[rev-vdW-DF2] amorphous SiO2 with 4.1 OH per nm², band of the C-C stretch of CH2 bonded to C and Si (mixed with the C-C stretch of CH3 bonded to C; rock of CH3 bonded to C; one mode per cell) at the reacting site after the step O-H* + O-Si(nPr)Cl2* → (O)2Si(nPr)Cl* + HCl (earlier: Si(nPr)Cl3 binds at O-H and loses Cl as HCl), 1.5 nm² cell (remark: such values missed their lab check in r2SCAN+rVV10; one small patch, and a learned potential made the glass; the product may have lower forms): harmonic wavenumber = 893 cm-1